rhombohedral Al2AsSb in R3m, (0001) in-plane biaxial strain of +1.6%, no out-of-plane cell relaxation / r²SCAN / electron effective mass 0.11 m_e
tetragonal cesium tin lead chloride Cs2SnPbCl6 in P4/mmm / r2SCAN+D3(BJ) / electron effective mass 0.22 m_e
orthorhombic barium strontium hafnium oxide BaSr2Hf3O9 in Cmmm, cell parameters taken from BaSr2Ti3O9 / WC / electron effective mass 0.41 m_e
orthorhombic Sn2PO4Cl in Ama2, (001) in-plane biaxial strain of -0.8% / PBEsol (remark: doubtful) / electron effective mass 0.39 m_e
tetragonal calcium aluminum zirconium oxide CaAl2ZrO6 in P4/mmm / SCAN / electron effective mass 0.63 m_e
monoclinic bismuth niobium iodide BiNbI8 in C2/m / PBE (remark: doubtful: the gap is so narrow that the bands may be inverted) / electron effective mass 0.51 m_e
MgPb2TeO6 in Fm-3m, +1.5% biaxial strain in the (001) plane, other dimensions held / r²SCAN / electron effective mass 0.48 m_e
Cs4CdPb3Br12 in Im-3m, +2.4% biaxial strain in the (001) plane / PBEsol / electron effective mass 0.29 m_e
rhombohedral LaScB2S6 in R-3, cell parameters taken from LuScB2S6 / PBEsol / electron effective mass 0.77 m_e
demicheleite-(Br) (bismuth thiobromide), (010) in-plane biaxial strain of +1% / r2SCAN+D4 / electron effective mass 0.42 m_e
NaTlZn2F6 in Pmm2, at 5 GPa / PBE / electron effective mass 0.59 m_e
o-hafnium(IV) oxide in Pca21, (010) in-plane biaxial strain of +2.4%, no out-of-plane cell relaxation / WC / electron effective mass 1.84 m_e
orthorhombic Ga3PAs2 in Cmc21 / PBEsol / electron effective mass 0.15 m_e
monoclinic disodium carbonate, (010) in-plane biaxial strain of -1% / r²SCAN / electron effective mass 0.62 m_e
HfZrN2Br2, two-dimensional crystal / PBE / electron effective mass 0.60 m_e
monoclinic SnGe2SiO8 in C2/m, under uniaxial strain of -0.5% in the [001] direction / PBE+D3(BJ) / electron effective mass 0.25 m_e
monoclinic GeSiO4 in P2 / PBEsol / electron effective mass 0.50 m_e
SnSi7C8 in R3m, +2% uniaxial strain along [11-20] / GFN1-xTB (tight binding) / electron effective mass 0.68 m_e
tetragonal barium lead tin oxide BaPb2Sn3O9 in P4/mmm / PBEsol / electron effective mass 0.22 m_e
orthorhombic potassium thorium copper sulfide KThCuS3 in Cmcm / r²SCAN / electron effective mass 1.04 m_e
Al4InN5 in R-3m / PBE / electron effective mass 0.49 m_e
Al4P3As in Amm2 / r2SCAN+D4 / electron effective mass 0.31 m_e
calcite-type scandium orthoborate in R-3c, +2.4% [0001]/[1-100] shear strain / PBEsol (remark: doubtful) / electron effective mass 1.37 m_e
monoclinic lutetium scandium tantalum selenide LuScTa2Se8 in Cm, (010) in-plane biaxial strain of +3% / PBE / electron effective mass 0.65 m_e